Simulation summary

SevenNet-l3i5 (machine-learned potential) predicts that Sr$_{5}$Ag$_{4}$Al [P4/mmm] (remark: without LO-TO splitting) has a maximum zone-center phonon frequency (no LO-TO splitting) of 135 cm-1.

DFT-PBE predicts that RbScPBr [R3m] (remark: without LO-TO splitting) has a maximum zone-center phonon frequency (no LO-TO splitting) of 289 cm-1.